crystal; system; functional; remark; desorption rate constant at 200 °C, log10(k/s⁻¹); desorption rate constant at 300 °C, log10(k/s⁻¹); desorption rate constant at 400 °C, log10(k/s⁻¹)
Ru(EtCp)(dmpd) adsorbed on Ru(10-11); dmpd: 2,4-dimethylpentadienyl; detailed balance with unit sticking on optB88-vdW//rev-vdW-DF2; the same calculation in rev-vdW-DF2 missed its lab check on binding energies; -1.1; 2.2; 4.5
cyclic C(CH2)CHCHCHCH adsorbed on the Rh(111) surface; -; detailed balance with unit sticking on optB88-vdW//rev-vdW-DF2; the same calculation in rev-vdW-DF2 missed its lab check on binding energies; -18.6; -12.1; -7.6
NH3 adsorbed on Mo(110); -; detailed balance with unit sticking on optB88-vdW//rev-vdW-DF2; the same calculation in rev-vdW-DF2 missed its lab check on binding energies; 4.3; 6.2; 7.5
MoOI3 adsorbed on Si-terminated hexagonal MoSi2(10-11); -; detailed balance with unit sticking on r2SCAN+rVV10//rev-vdW-DF2; "the same calculation in rev-vdW-DF2 missed its lab check on binding energies; the surface itself rearranges"; -21.0; -14.0; -9.1
Al(dmap)Cl2 adsorbed on Al-terminated θ-CuAl2(001); dmap: 1-dimethylamino-2-propoxide; detailed balance with unit sticking on r2SCAN+rVV10//rev-vdW-DF2; the same calculation in rev-vdW-DF2 missed its lab check on binding energies; -1.4; 2.0; 4.3
IrH(PF3)4 on Ir(111); -; detailed balance with unit sticking on r2SCAN+rVV10//rev-vdW-DF2; "the same calculation in rev-vdW-DF2 missed its lab check on binding energies; some starts fell apart, so it may be short-lived"; 8.1; 9.7; 10.8
O2 adsorbed on the Si/Ti termination of Ti5Si3(0001); -; detailed balance with unit sticking on RPBE//rev-vdW-DF2; "the same calculation in rev-vdW-DF2 missed its lab check on binding energies; its magnetic state may differ from rev-vdW-DF2's; the program warned about an electronic state; some starts fell apart, so it may be short-lived"; -2.4; 0.9; 3.2
adsorbed C2H4 on Si-terminated Mo3Si(110); -; detailed balance with unit sticking on r2SCAN+rVV10//rev-vdW-DF2; the same calculation in rev-vdW-DF2 missed its lab check on binding energies; 7.9; 9.4; 10.4
atomic I adsorbed on Si-terminated C49-TiSi2(021) (axes a < c < b); -; detailed balance with unit sticking on r2SCAN+rVV10//rev-vdW-DF2; the same calculation in rev-vdW-DF2 missed its lab check on binding energies; -16.2; -11.0; -7.3
Hacac adsorbed on Al-terminated RuAl(100); Hacac: acetylacetone (enol); detailed balance with unit sticking on rev-vdW-DF2; "this method missed its lab check on binding energies; some starts fell apart, so it may be short-lived"; -7.7; -3.0; 0.3